{"formula": "Mn3N (manganese nitride)", "sg": "#38", "xc": "DFT-r2SCAN", "bulk modulus [GPa]": 102}